Calculated properties

Formula & Space group & Case & Method & Remark & Result \\
\hline
NiPd & R-3m & - & r²SCAN & - & near-Fermi-level density of states (DOS, window half-width ≈ 0.2 eV) 0.609 states/eV per atom; mean carrier speed at the Fermi energy 4.831 10⁵ m/s; spin polarization ratio near the Fermi energy -51.90 %; largest atomic spin magnetic moment 0.960 Bohr magnetons \\
bct Sn & I4/mmm & -2.4% uniaxial strain along [100] & AM05 & - & near-Fermi-level density of states (DOS, window half-width ≈ 0.2 eV) 0.534 states/eV per atom; mean carrier speed at the Fermi energy 15.27 10⁵ m/s; axial stress under uniaxial loading (tensile positive) -0.714 GPa \\
CrMoN2 & P-6m2 & - & rSCAN & not the ground state & near-Fermi-level density of states (DOS, window half-width ≈ 0.2 eV) 0.620 states/eV per atom; mean carrier speed at the Fermi energy 2.565 10⁵ m/s; spin polarization ratio near the Fermi energy 58.13 %; largest atomic spin magnetic moment 1.473 Bohr magnetons \\
Ba2Hf2P3I3 & P-6m2 & - & GGA-PBE & - & near-Fermi-level density of states (DOS, window half-width ≈ 0.2 eV) 0.235 states/eV per atom \\
CoAg & P-6m2 & -1.2% uniaxial strain along [11-20] & GGA-PBEsol & - & near-Fermi-level density of states (DOS, window half-width ≈ 0.2 eV) 1.147 states/eV per atom; mean carrier speed at the Fermi energy 2.942 10⁵ m/s; spin polarization ratio near the Fermi energy -73.61 %; largest atomic spin magnetic moment 1.758 Bohr magnetons \\
Ag2Sn3 & P-3m1 & -2% uniaxial strain along [11-20] & GGA-PBE & - & near-Fermi-level density of states (DOS, window half-width ≈ 0.2 eV) 0.446 states/eV per atom; axial stress under uniaxial loading (tensile positive) -0.506 GPa \\
VTaO4 & Cmmm & +0.5% biaxial strain in the (100) plane & GGA-PBE & - & near-Fermi-level density of states (DOS, window half-width ≈ 0.2 eV) 0.532 states/eV per atom; spin polarization ratio near the Fermi energy 96.18 %; largest atomic spin magnetic moment 1.770 Bohr magnetons; energy relative to the unstrained structure 0.774 meV per atom; mean in-plane stress σ∥ (positive = tensile) 2.259 GPa \\
HfIrSi2 & Pmn21 & - & revPBE & - & near-Fermi-level density of states (DOS, window half-width ≈ 0.2 eV) 0.392 states/eV per atom \\
NbWS2Te2 & P-6m2 & - & LDA & - & near-Fermi-level density of states (DOS, window half-width ≈ 0.2 eV) 0.763 states/eV per atom \\
WMoO6 & P4/mmm & at 12 GPa & GGA-PBE & - & near-Fermi-level density of states (DOS, window half-width ≈ 0.2 eV) 0.091 states/eV per atom \\
NbWS4 & P-6m2 & -0.5% biaxial strain in the (0001) plane & LAK & - & near-Fermi-level density of states (DOS, window half-width ≈ 0.2 eV) 0.413 states/eV per atom \\
K2ZrMoO6 & P4/mmm & - & GGA-PBE & - & near-Fermi-level density of states (DOS, window half-width ≈ 0.2 eV) 0.113 states/eV per atom \\
VSnS4 & P2/m & - & LDA & - & near-Fermi-level density of states (DOS, window half-width ≈ 0.2 eV) 0.466 states/eV per atom; spin polarization ratio near the Fermi energy 48.23 %; largest atomic spin magnetic moment 0.835 Bohr magnetons \\
ThCr2Si2-type LaPd2As2 & - & +2% biaxial strain in the (001) plane & LDA & - & near-Fermi-level density of states (DOS, window half-width ≈ 0.2 eV) 0.319 states/eV per atom; energy relative to the unstrained structure 5.836 meV per atom; mean in-plane stress σ∥ (positive = tensile) 2.396 GPa \\
Mn3Fe3Si2 & P-6m2 & - & r²SCAN & - & near-Fermi-level density of states (DOS, window half-width ≈ 0.2 eV) 0.831 states/eV per atom; spin polarization ratio near the Fermi energy 14.11 %; largest atomic spin magnetic moment 2.150 Bohr magnetons \\
TaWS4 & P-6m2 & - & LAK & - & near-Fermi-level density of states (DOS, window half-width ≈ 0.2 eV) 0.361 states/eV per atom \\
Heusler Ni2CuSn & - & - & PBEsol+SOC & - & near-Fermi-level density of states (DOS, window half-width ≈ 0.2 eV) 0.573 states/eV per atom; mean carrier speed at the Fermi energy 5.959 10⁵ m/s \\
LaPdGa2 & Cmmm & at 9 GPa & GGA-PBEsol & - & near-Fermi-level density of states (DOS, window half-width ≈ 0.2 eV) 0.630 states/eV per atom \\
LaGa2 & P6/mmm & - & GGA-PBE & - & near-Fermi-level density of states (DOS, window half-width ≈ 0.2 eV) 0.538 states/eV per atom; mean carrier speed at the Fermi energy 4.697 10⁵ m/s; directionally averaged bare plasma frequency 3.834 eV; Drude plasma frequency for light polarized in the basal plane 4.059 eV; Drude ħω_p (c-axis component) 3.341 eV; directionally averaged resistivity–mean free path product 17.49 10⁻¹⁶ Ω m² \\
Sn2SSe2Te & P3m1 & at 2 GPa & r2SCAN+D3(BJ)-ATM+SOC & - & near-Fermi-level density of states (DOS, window half-width ≈ 0.2 eV) 0.443 states/eV per atom \\
NiSi2 & Fm-3m & at 4.5 GPa & GGA-PBE & - & near-Fermi-level density of states (DOS, window half-width ≈ 0.2 eV) 0.292 states/eV per atom; mean carrier speed at the Fermi energy 6.727 10⁵ m/s \\
Ta2NbW3 & Cmmm & -2% biaxial strain in the (001) plane & GGA-PBEsol & - & near-Fermi-level density of states (DOS, window half-width ≈ 0.2 eV) 0.670 states/eV per atom; energy relative to the unstrained structure 14.75 meV per atom; mean in-plane stress σ∥ (positive = tensile) -7.361 GPa \\
SiIn & I-4m2 & - & optB86b-vdW & - & near-Fermi-level density of states (DOS, window half-width ≈ 0.2 eV) 0.488 states/eV per atom; mean carrier speed at the Fermi energy 10.23 10⁵ m/s \\
PdNiGeSi & Pmn21 & - & GGA-PBE & - & near-Fermi-level density of states (DOS, window half-width ≈ 0.2 eV) 0.256 states/eV per atom \\